Formula & Space group & Case & Method & Specific surface energy [J/m^2] \\
\hline
Zr6C3N2 & #12 & (110) surface, film 4.7 angstroms in thickness & r2SCAN meta-GGA & 2.5 \\